Compound, System, Method, Remark, Force experienced by the projectile [eV/Å], Projectile distance to the closest tungsten atom [angstrom], Vertical distance of the projectile below the host's top atom (negative above it) [angstrom], Projectile's kinetic energy [eV]
pristine W(110), "one impact of a neutral 25 eV Ar atom, incident along the normal, on a line that passes 0.87 Å from W at the top and 0.84 Å from W 2.1 Å below the top, slab at 0 K, at the moment of the greatest force on the projectile", r²SCAN molecular dynamics, "one trajectory, not a mean", 55.4, 1.60, -1.24, 6.94